AlN(10-10), with one F on each top Al and one H on each top N, after replacing 6.5 N per nm² by 3 F each, lateral cell area of 0.93 nm²
functional: HSE06//r2SCAN+rVV10
remark: a rebuilt layer, which a real surface needn't reach
Ev of the slab's upper half relative to E_vac: -7.58 eV
local LUMO energy in the slab's upper half (vacuum level as zero): -2.68 eV